DFT results

Crystal, Space group, System, Method, Remark, Result
Al, #225, "cleavage fracture on a (111) plane decorated with Cd_Al substitutional defects, 3.63 Cd per nm² or 1 per 4 primitive cells of the plane, neutral cell, cut between atomic planes 2.30 Å apart, with Cd in the crystal before cleaving", r2SCAN, -, partial charge on cadmium from Bader analysis -0.82 e; closest Cd-Al contact 2.82 angstrom; expansion perpendicular to the sheet 0.14 angstrom
reaction 1/2 [RhCl(PF3)2]2(g) → Rh(s) + 2 PF3(g) + 1/2 Cl2(g), -, -, RPBE//rev-vdW-DF2, "this method missed its lab check, putting depositions too far uphill", ΔE_elec of reaction 1.81 eV; reaction free energy at 200 °C with each gas at 1 bar 0.16 eV; reaction free energy at 300 °C with each gas at 1 bar -0.15 eV; reaction free energy at 400 °C with each gas at 1 bar -0.46 eV
β-Si3N4(0001) with NH2 and NH coverages of 6.0 and 6.0 nm⁻², -, "etch step (*N)2SiF2 + HCOOH(g) → (*N)SiF2(OCHO) + *NH (HCOOH breaking the Si-N back bond; once the site has reacted with 1 HF; the site also has a dative bond to *NH2), 1.50 nm² cell", HSE06-D3(BJ)//r²SCAN+rVV10 with a ωB97M-V cluster correction, not checked against measurements; other bonds change too, ΔE (separated reactants → product) -0.71 eV
H-covered Si(001)-2×1, -, "reaction GaCl3(g) + H* → GaCl2* + HCl(g) (exchange with a surface group; the two bonds swap partners) at a surface Ge atom next to Si, 2.36 nm² cell", ωB97M-V//r²SCAN+rVV10 with a CCSD(T) cluster correction, not checked against measurements, "activation barrier relative to the adsorbed state 1.29 eV; apparent barrier referenced to separated reactants 0.61 eV; E_a,rev (from adsorbed products) 0.96 eV; overall energy barrier including desorption (largest rise from any state to a later one) 1.29 eV"
NiCl2 (10-14), -, "reaction Ni* + 2 Cl* + 2 N2H4(g) → Ni vacancy + NiCl2(N2H4)2(g) at a top Ni atom (originally bonded to 5 Cl), 1.44 nm² cell", r²SCAN+rVV10, not checked against measurements; another spin state is close in energy, total reaction energy per atom removed 0.52 eV
amorphous In-Ga mixed oxide with a molar In-to-Ga ratio of 1:2, -, "O atom (bonded to 2 In and 1 Ga at 1.81 to 2.06 Å), defect-free, quenched sample 2", r2SCAN, such values missed their lab check; a learned potential made the glass, ¹⁷O quadrupole coupling constant (C_Q) 5.19 MHz; electric-field-gradient (EFG) asymmetry η 0.49
an O vacancy near the interface of amorphous HfO2 on amorphous Al2O3, -, "1.0 Å into the amorphous Al2O3 from interface 2, at a site bonded to 2 Al + 1 Hf", HISS, one site in one model; not converged with the cell's size; a lower structure may be missing; the same calculation in HSE06 missed its lab check, effective correlation energy U for defect charge q = +1 -0.75 eV
"InGaZnO4 (amorphous, 6.9 surface OH per nm²)", -, "C atom (bonded to H, 2 C and Hf; one of 5 alike) of intact adsorbed HfCp(NMe2)3, coverage 0.86 per nm²", PBEsol ΔSCF on r²SCAN+rVV10 geometries, "not checked against measurements; one small patch, and a learned potential made the glass; the surface is metastable, as it has a lower form", "C 1s binding energy shift relative to C bonded to H, 2 C and Hf in gas-phase HfCp(NMe2)3 -0.50 eV"
P in place of one Si atom 0.6 Å below the Si-terminated hexagonal MoSi2(10-11) surface, -, -, rev-vdW-DF2, this method missed its lab check on pure metals, "substitutional impurity formation energy (μ_P set by gaseous PH3 minus 3/2 H2, μ_Si by bulk solid Si) -0.69 eV; segregation energy ΔE_seg referenced to a like site 4.5 Å beneath the surface (negative values favour this site) -0.61 eV"
"HfO2 (amorphous, 6.7 surface OH per nm²)", -, "O atom (bonded to C, and to Hf of the surface; accepting an H bond from O) of intact adsorbed acetylacetone (enol), coverage 0.84 per nm²", HSE06 ΔSCF on r²SCAN+rVV10 geometries, "its lab check passed, but had no case like this; one small patch, and a learned potential made the glass", oxygen 1s ionisation energy referred to the adsorbate-free surface's vacuum level after calibration against a single measured line 536.90 eV; O 1s binding energy shift relative to the substrate peak 2.56 eV
gas-phase reaction MoCl5 + SiH(NH2)3 → MoHCl4 + SiCl(NH2)3, -, second reactant: a molecular model of a hydride on nitride; surface modeled: silicon nitride, ωB97X-D3(BJ), -, ΔS of reaction at 1 bar and 298 K 12.7 J/(mol K); ZPE correction to ΔH_rxn -0.2 kJ mol⁻¹
"hydrogen-occupied oxygen vacancy (one H) in a-In-Ga-Zn-O, metal atomic ratio In:Ga:Zn = 1:3:2", -, "charge +1, with H bonded to Ga at 1.60 Å, and 2.59 Å from the nearest O", r2SCAN, a learned potential made the glass; this method's wavenumbers just missed their lab check, "highest hydrogen mode frequency, harmonic 1778 cm⁻¹; net atomic charge of H from Bader analysis -0.47 e"
Si, Fd-3m, "interstitial B at the Lomer edge dislocation, Burgers vector 1/2⟨110⟩, line along ⟨110⟩, glide plane (001), core structure: 5/7 ring, one defect per 15.4 Å of line", HSE06 on r²SCAN geometries, not checked against measurements; the crystal between the cell's cores is strongly sheared, "ground-state charge of the core-segregated defect with E_F at the middle of the band gap -1 e; lowest-formation-energy charge state in the bulk crystal, E_F at midgap 1 e; Fermi level above the bulk VBM at which the defect at the core changes between charge states 0 and -1 0.39 eV; ε(+1/-1) − E_VBM in the bulk 0.89 eV"
oxygen-vacancy–hydrogen complex near the interface of an amorphous Al2O3 film on amorphous InGaZnO4, -, 2.0 Å into the amorphous Al2O3 from interface 2, HSE06, one site in one model; a lower structure may be missing; the passivant doesn't stay bonded at the defect; a nearby site is lower; a lower state of another sort isn't counted; includes a wider rearrangement of the stack; not checked against measurements, "ΔE of the passivation reaction with H2 molecules as reference, E_F = midgap of a-InGaZnO4 (ΔE < 0 exothermic) -1.78 eV"
gaseous Co(CO)2(NO)(NH3), -, name: amminedicarbonyl(nitrosyl)cobalt, ωB97M-V//ωB97X-D3(BJ), not checked against measurements; spin-contaminated, ionization energy without geometry relaxation 7.20 eV; adiabatic ionisation energy 6.61 eV
adsorbed HCl on unpassivated Ge(100) with a p(2×2) buckled-dimer reconstruction, -, "coverage 0.78 per nm², reacted: split into Cl (on Ge) and H (on Ge), 1 Cl-H bond opened", RPBE-D3//r²SCAN+rVV10, the same calculation in r2SCAN+rVV10 missed its lab check; other products may be lower, adsorption energy of the reacted state relative to the gas-phase molecule (negative if exothermic) -1.52 eV
Cu(111) surface step *Cu(acac)2 → *Cu(CH3C(O)CHC(CH2)O)(acac) + *H, -, acac: acetylacetonate, harmonic transition-state theory on optB88-vdW//rev-vdW-DF2, the same calculation in rev-vdW-DF2 missed its lab check on barriers, "log10(k_f/s⁻¹) at 200 °C 1.0; log10(k_f/s⁻¹) at 300 °C 2.9; log10(k_f/s⁻¹) at 400 °C 4.3; log10 of the reverse rate constant in s⁻¹ at 300 °C, per site at unit coverages 5.2; log10 γ at 300 °C, γ = reaction probability per gas-surface collision -0.1"
Cl_Si at the (111) twin boundary of MnP-type NiSi, -, one solute atom per 1.14 nm², r2SCAN, not checked against measurements, "solute binding energy at the most stable site relative to a substitutional site in bulk NiSi, negative if bound -0.67 eV"
bare AlN(10-10), -, "O atom (bonded to Mo, and to Al of the surface) of intact adsorbed MoO2Cl2, coverage 1.08 per nm²", r²SCAN+rVV10, "partly dissociated, with a bond stretched by over 18%; at best metastable, as a reacted form is lower", bond distance R(O–Mo) 1.78 angstrom; O–Al(surf) bond length 1.84 angstrom; perpendicular height above the outermost heavy atom of the adsorbate-free substrate 1.6 angstrom
adlayer of COD on Pt(111), -, "1.69 nm² cell, cod: 1,5-cyclooctadiene", optB88-vdW//rev-vdW-DF2, "not checked against measurements; at best metastable in rev-vdW-DF2; a forced packing, past saturation", average adsorption energy per adsorbate at a coverage of 4.7 nm⁻² (negative if bound) 0.28 eV
reactant complex of the gas-phase protolysis MoO2Cl2 + (CH3)2NNH2 → MoO2(CH3N(CH3)NH)Cl + HCl, -, singlet, ωB97X-D3(BJ), -, entropy relative to the separated reactants at 298 K and 1 bar -187.9 J/(mol K); Hirshfeld fragment charge (first reactant) -0.25 e
intermediate in the aqueous cleavage of the Ge-H bond of Ge(GeH3)2F-H (a cluster model of germanium) by water, -, "3 further explicit waters, in pure water, associative path; at this point: adduct", ωB97M-V/SMD//B3LYP-D4, -, Ge-H WBO (bond to leaving group) 0.94; IAO partial charge of the central Ge 0.58 e; IAO-derived partial atomic charge on the H being displaced -0.08 e; WBI of the newly formed Ge–O bond 0.16
gas-phase dissociative ionization e⁻ + EtCOOH → C2H5⁺ + HOCO + 2 e⁻, -, parent molecule: propionic acid, ωB97M-V//ωB97X-D3(BJ), -, thermodynamic threshold energy at 0 K 12.04 eV
gas-phase dissociative electron attachment e⁻ + MgMeCl → MgMe + Cl⁻, -, -, B2GP-PLYP-D3(BJ)//ωB97X-D3(BJ), not checked against measurements, thermodynamic threshold energy at 0 K 1.33 eV
Ag, #225, -, HSE06, not checked against measurements, ρ₀λ figure of merit in the constant-mean-free-path approximation 8.54 ×10⁻¹⁶ Ω m²
Sr-site-substituted SrTiO3 in the perovskite structure (3 Ba per 4 f.u.), -, "lowest arrangement found, (001) film at +1% biaxial strain, space group Pmm2", r²SCAN+rVV10, not checked against measurements; for one orientation of the dopants, average Ba–ligand bond length 2.825 angstrom; shortest Ba bond length 2.754 angstrom; effective coordination number of Ba 11.9; maximum Ba displacement from the ideal position 0.10 angstrom; average Sr–ligand bond length 2.782 angstrom; shortest Sr bond length 2.662 angstrom
Cl-doped asymmetric (10 -6 -4 1)/(8 -6 -2 -9) grain boundary (70°) in hcp Ru, -, "lowest arrangement found, 3.97 solute atoms per nm²", r2SCAN, not checked against measurements; the solute changed the boundary's structure, "per-solute average segregation energy vs. the ground-state site in bulk Ru, negative if bound -3.74 eV"
Ru(OH) adsorbed on Al-terminated RuAl(100), -, -, rev-vdW-DF2, -, net Bader charge of the adsorbate -2.14 e; work function change upon adsorption at one adsorbate per 1.07 nm² 0.93 eV; maximum harmonic vibrational wavenumber of the adsorbate 3668 cm⁻¹
the gas-phase reaction AlH2(SiMe3) → AlH2 + SiMe3, -, -, ωB97M-V//PBE0-D3(BJ), not checked against measurements, "bond dissociation enthalpy (BDE) at 298 K 291.8 kJ mol⁻¹; ΔG (298 K, 1 bar) 249 kJ mol⁻¹; ΔG (500 K, 1 bar) 219 kJ mol⁻¹; ΔG (700 K, 1 bar) 190 kJ mol⁻¹"
dissociative ionization of gaseous MoSCl into MoS + Cl⁺ + 2 e⁻ by electron impact, -, -, ωB97M-V//ωB97X-D3(BJ), not checked against measurements, thermodynamic threshold energy at 0 K 17.44 eV
clean GaN(10-10) surface, -, "etch step (*Cl)2(*N)GaCl → the surface without it + GaCl3(g) (GaCl3 leaving; once the site has reacted with 3 Cl2), 0.99 nm² cell", RPBE//r²SCAN+rVV10, not checked against measurements, energy of reaction to form the isolated products 0.37 eV; E_des of the gaseous product 1.40 eV
Fe_Ti defect at a head-to-tail 90° (101) domain wall in tetragonal PbTiO3, -, "charge -1, defect at (0.5, 0.5, 0.5) of the non-polar parent's cell, one defect per 89 Å² of wall", r²SCAN+rVV10, "not checked against measurements; the periodic cell distorts the wall's potential step; uncorrected for its images' field, which can attract the wall; a lower bound", "overall barrier to wall passage through the defect, lower-barrier direction 0.088 eV; E_a for domain-wall motion past the defect (overall, hard direction) 0.094 eV"